First-principles data

Within DFT (PBEsol), TiGa6 (P6_3/mmc, no. 194) is found to have a density of electronic states g(E) within roughly 0.4 eV on either side of the Fermi level of 0.374 states/eV per atom.

A neutral In interstitial in Hf4InGa (P4/mcc) (24-atom cell) was studied in DFT (PBEsol), where its density of electronic states g(E) within roughly 0.4 eV on either side of the Fermi level equals 0.791 states/eV per atom.

Within hybrid DFT (HSE06), Y substituting for Ba in BaCa2Mg (C2/m) (1 in 8) is found to have a density of electronic states g(E) within roughly 0.4 eV on either side of the Fermi level of 0.901 states/eV per atom.

Pb on the Ru site (Pb_Ru) in Ru2Al3 (I4/mmm, no. 139) (substituted fraction x = 1/18) was studied in hybrid DFT (HSE06), where its density of electronic states g(E) within roughly 0.4 eV on either side of the Fermi level equals 0.174 states/eV per atom.

Within DFT (r2SCAN), Pt on the Mn site (Pt_Mn) in manganese aluminum (Pm-3m, no. 221) (25% Pt-doped) is found to have a density of electronic states g(E) within roughly 0.4 eV on either side of the Fermi level of 0.428 states/eV per atom, a spin polarization near the Fermi level of -29.54 %, a total spin magnetic moment of the cell of 9.677 μB and a maximum local spin moment of 3.429 μB.

Within DFT (r2SCAN), a neutral Pd vacancy (site 1 of 4) in Sr3YPd8 (Cm) (36-atom cell) is found to have a density of electronic states g(E) within roughly 0.4 eV on either side of the Fermi level of 0.445 states/eV per atom.

Within DFT (r2SCAN), SnGe (P-4m2, no. 115) is found to have a density of electronic states g(E) within roughly 0.4 eV on either side of the Fermi level of 0.096 states/eV per atom.

ZrNi6Si4 (P-6m2, no. 187) was studied in HISS, where its density of electronic states g(E) within roughly 0.4 eV on either side of the Fermi level equals 0.344 states/eV per atom.

Sr on the Ba site (Sr_Ba) in BaZn2GeSi (I4mm, no. 107) (substituted fraction x = 1/5) was studied in WC, where its density of electronic states g(E) within roughly 0.4 eV on either side of the Fermi level equals 0.196 states/eV per atom.

A neutral Hf antisite on the Ti site (Hf_Ti) (site 1 of 4) in HfTi9Ge6 (P312, no. 149) (32-atom simulation cell) was studied in DFT (PBEsol), where its density of electronic states g(E) within roughly 0.4 eV on either side of the Fermi level equals 0.727 states/eV per atom.

A neutral Pd vacancy defect (Vac_Pd) (site 4 of 5) in RhPd12Ag3 (P4/mmm, no. 123) (32-atom simulation cell) was studied in DFT (PBEsol), where its density of electronic states g(E) within roughly 0.4 eV on either side of the Fermi level equals 1.235 states/eV per atom, its spin polarization near the Fermi level equals -4.24 %, its total spin magnetic moment of the cell equals 3.205 μB and its maximum local spin moment equals 0.648 μB.

Within revTPSS, Cd substituting for In in Mg6In2Ga (P-62m) (1 in 6) (remark: doubtful) is found to have a density of electronic states g(E) within roughly 0.4 eV on either side of the Fermi level of 0.321 states/eV per atom.

Within DFT (r2SCAN), Co5Ni3Cu2 (Pm, no. 6) is found to have a density of electronic states g(E) within roughly 0.4 eV on either side of the Fermi level of 0.906 states/eV per atom, a spin polarization near the Fermi level of -70.29 % and a maximum local spin moment of 1.996 μB.

Mo on the W site (Mo_W) in Ta2W (C2/m, no. 12) (substituted fraction x = 1/12) was studied in hybrid DFT (HSE06), where its density of electronic states g(E) within roughly 0.4 eV on either side of the Fermi level equals 0.791 states/eV per atom.

CaPtSn (P31m, no. 157) was studied in DFT (PBEsol), where its density of electronic states g(E) within roughly 0.4 eV on either side of the Fermi level equals 0.478 states/eV per atom.

A neutral Sc interstitial in Ba2ScRuO6 (Fm-3m) (30-atom cell) was studied in DFT (PBEsol) (remark: not the ground state; doubtful: the moment doesn't fit the electron count, so bands are partly filled on this k-mesh), where its density of electronic states g(E) within roughly 0.4 eV on either side of the Fermi level equals 0.270 states/eV per atom, its spin polarization near the Fermi level equals -2.83 %, its total spin magnetic moment of the cell equals 4.311 μB and its maximum local spin moment equals 1.434 μB.

Within TM, Au5AgSi (P4/mmm, no. 123) is found to have a density of electronic states g(E) within roughly 0.4 eV on either side of the Fermi level of 0.305 states/eV per atom.

SrPt5Sb (P-1) was studied in r2SCAN+SOC, where its density of electronic states g(E) within roughly 0.4 eV on either side of the Fermi level equals 0.626 states/eV per atom.

Nb2PdPtGe2 (Pmc21) was studied in DFT (PBEsol), where its density of electronic states g(E) within roughly 0.4 eV on either side of the Fermi level equals 0.620 states/eV per atom, its Hill shear modulus equals 69.31 GPa, its VRH-averaged elastic modulus E equals 187.1 GPa, its highest zone-center phonon frequency of the computed cell equals 273.9 cm-1, its ΔE_mix vs. Pnma NbPtGe and Pnma NbPdGe equals -4.995 meV/atom and its ν_VRH equals 0.350.

Te on the S site (Te_S) (next to 2 Sn and 1 Ta) in TaSn3S4Se4 (P2/m, no. 10) (substituted fraction x = 1/8) was studied in HISS, where its density of electronic states g(E) within roughly 0.4 eV on either side of the Fermi level equals 0.157 states/eV per atom.

Within DFT (PBEsol), P on the Te site (P_Te) in Zr5Te4 (I4/m, no. 87) (substituted fraction x = 1/12) is found to have a density of electronic states g(E) within roughly 0.4 eV on either side of the Fermi level of 0.686 states/eV per atom.

Within DFT (r2SCAN), a neutral Cs vacancy defect (Vac_Cs) in CsCu4Se3 (P4/mmm, no. 123) (32-atom simulation cell) is found to have a density of electronic states g(E) within roughly 0.4 eV on either side of the Fermi level of 0.551 states/eV per atom.

Mo on the Mn site (Mo_Mn) in TiW2Mn (P4/nmm, no. 129) (12.5% Mo-doped) was studied in vdW-DF2, where its density of electronic states g(E) within roughly 0.4 eV on either side of the Fermi level equals 0.688 states/eV per atom.

Hf2TaAg (Ama2) was studied in DFT (r2SCAN), where its density of electronic states g(E) within roughly 0.4 eV on either side of the Fermi level equals 0.725 states/eV per atom.